Calculated properties

The etch step (*O)3SiF + FNO(g) → (*O)2SiF2 + *ONO (FNO breaking the Si-O back bond) on low-cristobalite SiO2(101) surface with 4.9 F per 100 Å² (lateral cell size: 1.63 nm²) was studied in transition-state theory on RPBE//r²SCAN+rVV10 (remark: r2SCAN+rVV10 missed its lab check on barriers; a lower path may exist), where its base-10 logarithm of the reaction rate in s⁻¹ per unoccupied site, starting from the gaseous reactant at 1 Torr and 25 °C equals -18.7, its base-10 logarithm of the reaction rate in s⁻¹ per unoccupied site, starting from the gaseous reactant at 1 Torr and 250 °C equals -10.1 and its base-10 logarithm of the reaction rate in s⁻¹ per unoccupied site, starting from the gaseous reactant at 1 Torr and 600 °C equals -5.4.
Within transition-state theory on rev-vdW-DF2//r²SCAN+rVV10, the reaction SiCl4(g) → SiCl3* + Cl* (dissociative adsorption) at two bonded surface atoms (bare Si and bare Si) on otherwise H-terminated Si(110) (1.25 nm² simulation cell) (remark: r2SCAN+rVV10 missed its lab check on barriers) is found to have a log₁₀ of the rate of crossing the barrier from the gas, per free site, in s⁻¹, at p = 1 Torr and T = 400 °C of 0.7, a log₁₀ of the rate of crossing the barrier from the gas, per free site, in s⁻¹, at p = 1 Torr and T = 600 °C of 0.9, a log₁₀ of the rate of crossing the barrier from the gas, per free site, in s⁻¹, at p = 1 Torr and T = 800 °C of 1.1, a log₁₀ of the rate of crossing the barrier from the gas, per free site, in s⁻¹, at p = 1 Torr and T = 1000 °C of 1.2, a log₁₀ of the first-order rate constant for reaction from the adsorbed state, in s⁻¹, at 400 °C of 9.1 and a log₁₀ of the first-order rate constant for reaction from the adsorbed state, in s⁻¹, at 600 °C of 9.7.
The etch step (*Ge)2(*GeH)SiH + H2O(g) → (*Ge)2SiH(OH) + *GeH2 (H2O breaking the Si-Ge dimer bond) on Si0.5Ge0.5(100)(2×1) with one H per dimer atom (site with one Si atom initially bonded to one H (1.49 Å) and three Ge (2.38, 2.39, 2.44 Å), 1.22 nm² surface cell) was studied in transition-state theory on HSE06-D3(BJ)//r²SCAN+rVV10 (remark: r2SCAN+rVV10 missed its lab check on barriers; one random arrangement of the alloy), where its log10 of the rate per vacant site in s⁻¹ for barrier crossing from the gas phase, 1 Torr and 25 °C equals -15.0, its log10 of the rate per vacant site in s⁻¹ for barrier crossing from the gas phase, 1 Torr and 250 °C equals -7.4, its log10 of the rate per vacant site in s⁻¹ for barrier crossing from the gas phase, 1 Torr and 600 °C equals -3.2 and its log10 of the first-order rate constant in s⁻¹ for reaction of the adsorbed reactant at 25 °C equals -7.9.